In$_{2}$PAs (P$\bar{4}$m2); GW (G0W0 from PBE); theoretical band gap: 0.59 eV
SnO$_{2}$ (P6$_{2}$22); hybrid DFT (HSE06); theoretical band gap: 3.67 eV [observed: SnO2 (rutile, P42/mnm): band gap 3.62 eV (298 K)]